Calculated properties

Task: estimate the r2SCAN result for indium monoarsenide (InAs) in F$\bar{4}$3m (equitriaxial tensile stress state).
Answer: distance between the In-As neighbours that the load stretches most (at 10% mean linear strain) 2.910 Å, distance between the In-As neighbours that the load stretches most (at 12% mean linear strain) 2.963 Å, distance between the In-As neighbours that the load stretches most (at 14% mean linear strain) 3.016 Å, distance between the In-As neighbours that the load stretches most (at 16% mean linear strain) 3.069 Å and distance between the In-As neighbours that the load stretches most (at 18% mean linear strain) 3.122 Å